RPBE + defect scattering theory run on Al3Cu2 (P-3m1), Cl at a vacancy of Cu near Cu on Al's site, replacing one 1a Al atom (remark: not checked against measurements) finished: residual resistivity in the dilute limit (averaged over directions) = 28.2 μΩ cm per at.%
DFT (r2SCAN) run on Al-on-Si substitution at the tetragonal-MoSi2(110)/α-quartz-SiO2(0001) coincidence interface, O-terminated on the SiO2 side, substituting for Si 0.4 Å from the interface plane, towards the SiO2, one solute atom per 1.59 nm², matched at 9:7 surface cells, rotated by 19°, SiO2 strained by 4.4% and 4% (remark: not checked against measurements; an idealized interface, with no sites tried inside the SiO2; the partner has distorted) finished: segregation energy from a substitutional site in bulk MoSi2 (negative if bound) = -0.88 eV
r²SCAN-D4/SMD//B3LYP-D4 with 12 explicit outer waters run on aqueous [Cu(NH3)4(H2O)]³⁺/²⁺ couple (remark: the method's mean absolute error on like measurements is 0.30 V) finished: standard reduction potential vs SHE = 1.40 V
DFT (LDA) run on rocksalt-structured GaN with 4.17% of its cation sites taken by Zn and 4.17% by Ge, stress-free, one quasi-random Ga44Zn2Ge2N48 cell (remark: not checked against measurements) finished: lattice constant a = 4.185 Å
PW6B95-D3(BJ)//ωB97X-D3(BJ) run on intermediate in the gas-phase ligand metathesis TaCl5 + Ga(CH3)3 → Ta(CH3)Cl4 + Ga(CH3)2Cl, singlet, with both the old and the new bonds (remark: not checked against measurements) finished: enthalpy at 298 K relative to the separated reactants = -51.8 kJ/mol
RPBE//rev-vdW-DF2 run on MoHCp adsorbed on Si-terminated Mo5Si3(110) (remark: the same calculation in rev-vdW-DF2 missed its lab check) finished: formation energy (against Mo(s), CH4(g) and H2(g)) = 5.13 eV
LAK on r²SCAN geometries run on amorphous InGaZnO_x (In/Ga/Zn molar ratio 1/2/1), In atom (bonded to 5 O; 3.24 Å from the defect) at interstitial H (charge -1; as H on metal; nearest metals In at 1.7 Å, Ga at 2.5 Å, Ga at 3.1 Å, Ga at 3.1 Å and In at 3.2 Å) (remark: such values missed their lab check, which had only other elements; a learned potential made the glass; usually not the lowest form at this charge) finished: quadrupole coupling C_Q of ¹¹⁵In = -153 MHz
HISS run on interstitial hydrogen close to the interface of SiO2 with the (001) face of silicon (model 2), 1.2 Å into the Si from interface 1, bonded to 2 Si at charge +1, bonded to 1 O at charge -1 (remark: one site in one model; the H stays a proton, with its electrons on the stack's own atoms; the same calculation in HSE06 missed its lab check) finished: transition level above valence band of Si (0/-1) = 1.18 eV